crystal; symmetry; case; method; result
ordered Cs₀.₆Rb₀.₄I; -; thin (100)-oriented layer, approx. thickness: 8 Å, orientation: {211} (parent cubic basis); DFT (r2SCAN); computed E_g (direct) 3.394 eV
Ir3 Mg1 Y3 Zn2(010); Amm2; t_film = 18.3 Å; DFT (r2SCAN); surface energy σ 1.5 J m⁻²
vanadium(II) sulfide (VS); P6̄m2; (112̄0) facet, t_film = 7.8 Å; DFT-PBEsol; "mean nearest-neighbor separation 2.325 Å; film thickness (nucleus to nucleus) 6.568 Å; minimum nearest-neighbour distance 2.303 Å"
Ba2Hf3O8; C2/m; -; SevenNet-0 (machine-learned potential); compression modulus 95 GPa
Al2 Co3 Ge1 Ti2 W1; Pm; -; PET-OMat-S (machine-learned potential); volume 14 A^3/atom
Ag2 Pd3 Pt1(001); P2₁/m; t_film = 8.4 Å; DFT (r2SCAN); "mean nearest-neighbor separation 2.726 Å; film thickness (nucleus to nucleus) 7.132 Å; minimum nearest-neighbour distance 2.688 Å"
NdSBr; P21/c; (010) surface, 7.0 Å film; DFT-PBEsol; magnetization M 1.0 Bohr magnetons per atom
Br4 F2 Nb1 Rb2; C2/m; -; DFT (r2SCAN); volume 30 A^3/atom